Q: What does r²SCAN give for intermetallic TbZn3 [Pnma]?
A: The interband contribution to ε_2 at 0.5 eV is 59, the interband contribution to ε_2 at 0.75 eV is 44, the interband contribution to ε_2 at 1 eV is 40, the interband contribution to ε_2 at 1.25 eV is 35, the interband contribution to ε_2 at 1.5 eV is 27 and the interband contribution to ε_2 at 2 eV is 20.

Task: estimate the r²SCAN result for BaSr2Ga2Al3 [P63/mmc].
Answer: interband contribution to ε_2 at 0.5 eV 28, interband contribution to ε_2 at 0.75 eV 32, interband contribution to ε_2 at 1 eV 38, interband contribution to ε_2 at 1.25 eV 27, interband contribution to ε_2 at 1.5 eV 18 and interband contribution to ε_2 at 2 eV 23

Task: estimate the r²SCAN result for ZrFe4Cu [F-43m].
Answer: interband contribution to ε_2 at 3 eV 14 and interband contribution to ε_2 at 5 eV 8.3

Task: estimate the r²SCAN result for intermetallic HfNiRhPt [Pmmm].
Answer: interband contribution to ε_2 at 3 eV 27 and interband contribution to ε_2 at 5 eV 9.1

Task: estimate the r²SCAN result for the palladium copper arsenide Pd3CuAs [P21/m].
Answer: interband contribution to ε_2 at 3 eV 11 and interband contribution to ε_2 at 5 eV 6.8

Task: estimate the r²SCAN result for body-centered cubic V.
Answer: interband contribution to ε_2 at 0.5 eV 5.7, interband contribution to ε_2 at 0.75 eV 7.2, interband contribution to ε_2 at 1 eV 8.9, interband contribution to ε_2 at 1.25 eV 8.8, interband contribution to ε_2 at 1.5 eV 9.9 and interband contribution to ε_2 at 2 eV 20

Q: What does r²SCAN give for the vanadium ruthenium germanide V6RuGe [Pm-3]?
A: The interband contribution to ε_2 at 3 eV is 19 and the interband contribution to ε_2 at 5 eV is 11.

Task: estimate the r²SCAN result for intermetallic La2RhCu [Amm2].
Answer: interband contribution to ε_2 at 3 eV 14 and interband contribution to ε_2 at 5 eV 7.3

Q: What does r²SCAN give for intermetallic La2PdZn2 [C2/m]?
A: The interband contribution to ε_2 at 3 eV is 8.8 and the interband contribution to ε_2 at 5 eV is 5.4.

Task: estimate the r²SCAN result for intermetallic SrZn6Al4 [P-6m2].
Answer: interband contribution to ε_2 at 3 eV 12 and interband contribution to ε_2 at 5 eV 2.6

Q: What does r²SCAN give for HfZrCTe [P63mc]?
A: The interband contribution to ε_2 at 3 eV is 9.3 and the interband contribution to ε_2 at 5 eV is 13.

Task: estimate the r²SCAN result for intermetallic LaPdSn4 [Cmcm].
Answer: interband contribution to ε_2 at 3 eV 13 and interband contribution to ε_2 at 5 eV 5.9

Q: What does r²SCAN give for the terbium platinum silicide TbPt2Si2 [I4/mmm]?
A: The interband contribution to ε_2 at 3 eV is 10 and the interband contribution to ε_2 at 5 eV is 8.0.

Task: estimate the r²SCAN result for VAsP [C2/m].
Answer: interband contribution to ε_2 at 0.5 eV 22, interband contribution to ε_2 at 0.75 eV 18, interband contribution to ε_2 at 1 eV 17, interband contribution to ε_2 at 1.25 eV 16, interband contribution to ε_2 at 1.5 eV 17 and interband contribution to ε_2 at 2 eV 17

Task: estimate the r2SCAN+rVV10 result for the bismuth indium telluride BiIn2Te3 [Immm].
Answer: interband contribution to ε_2 at 3 eV 15 and interband contribution to ε_2 at 5 eV 4.2

Q: What does r2SCAN+rVV10 give for the lanthanum ruthenium iodide La2Ru2I [P63/mmc]?
A: The interband contribution to ε_2 at 3 eV is 18 and the interband contribution to ε_2 at 5 eV is 7.0.

Q: What does r²SCAN give for the hafnium niobium carbide HfNb2C2 [Immm]?
A: The interband contribution to ε_2 at 0.5 eV is 43, the interband contribution to ε_2 at 0.75 eV is 24, the interband contribution to ε_2 at 1 eV is 23, the interband contribution to ε_2 at 1.25 eV is 20, the interband contribution to ε_2 at 1.5 eV is 18 and the interband contribution to ε_2 at 2 eV is 17.

Task: estimate the r²SCAN result for Y2MgN [P63/mmc].
Answer: interband contribution to ε_2 at 0.5 eV 64, interband contribution to ε_2 at 0.75 eV 61, interband contribution to ε_2 at 1 eV 35, interband contribution to ε_2 at 1.25 eV 17, interband contribution to ε_2 at 1.5 eV 16 and interband contribution to ε_2 at 2 eV 9.7

Task: estimate the r²SCAN result for the calcium magnesium copper germanide CaMgCuGe2 [I-4m2].
Answer: interband contribution to ε_2 at 3 eV 13 and interband contribution to ε_2 at 5 eV 8.8

Q: What does r²SCAN give for Ti3AuC [P21/m]?
A: The interband contribution to ε_2 at 3 eV is 13 and the interband contribution to ε_2 at 5 eV is 8.3.

Q: What does r²SCAN give for intermetallic Ca2LaPd9 [R-3m]?
A: The interband contribution to ε_2 at 0.5 eV is 56, the interband contribution to ε_2 at 0.75 eV is 33, the interband contribution to ε_2 at 1 eV is 45, the interband contribution to ε_2 at 1.25 eV is 33, the interband contribution to ε_2 at 1.5 eV is 30 and the interband contribution to ε_2 at 2 eV is 20.

Q: What does r²SCAN give for YRu2Ga3 [Cmcm]?
A: The interband contribution to ε_2 at 3 eV is 7.2 and the interband contribution to ε_2 at 5 eV is 8.3.

Task: estimate the r²SCAN result for Sr4Zn3In [Pmm2].
Answer: interband contribution to ε_2 at 3 eV 4.8 and interband contribution to ε_2 at 5 eV 3.5

Task: estimate the r²SCAN result for intermetallic Zr3Fe2Co [P4/mmm].
Answer: interband contribution to ε_2 at 3 eV 17 and interband contribution to ε_2 at 5 eV 12

Task: estimate the r²SCAN result for intermetallic Ta2W4Mo [R-3m].
Answer: interband contribution to ε_2 at 3 eV 20 and interband contribution to ε_2 at 5 eV 20

Task: estimate the r²SCAN result for Mg3NiIn [Pmma].
Answer: interband contribution to ε_2 at 0.5 eV 120, interband contribution to ε_2 at 0.75 eV 77, interband contribution to ε_2 at 1 eV 51, interband contribution to ε_2 at 1.25 eV 34, interband contribution to ε_2 at 1.5 eV 26 and interband contribution to ε_2 at 2 eV 24

Task: estimate the r²SCAN result for intermetallic MgAg4Au4 [I4/mmm].
Answer: interband contribution to ε_2 at 3 eV 5.5 and interband contribution to ε_2 at 5 eV 4.0

Q: What does r²SCAN give for intermetallic WNi4Pt [F-43m]?
A: The interband contribution to ε_2 at 3 eV is 17 and the interband contribution to ε_2 at 5 eV is 7.7.

Task: estimate the r²SCAN result for Y6As3PSe2 [C2/m].
Answer: interband contribution to ε_2 at 3 eV 8.2 and interband contribution to ε_2 at 5 eV 8.8

Q: What does r²SCAN give for Ta2RhPt [Cmmm]?
A: The interband contribution to ε_2 at 3 eV is 16 and the interband contribution to ε_2 at 5 eV is 13.

Task: estimate the r²SCAN result for the cobalt germanide Co3Ge [P63/mmc].
Answer: interband contribution to ε_2 at 3 eV 11 and interband contribution to ε_2 at 5 eV 7.4

Q: What does r²SCAN give for the indium sulfide In5S8 [F-43m]?
A: The interband contribution to ε_2 at 3 eV is 1.6 and the interband contribution to ε_2 at 5 eV is 8.4.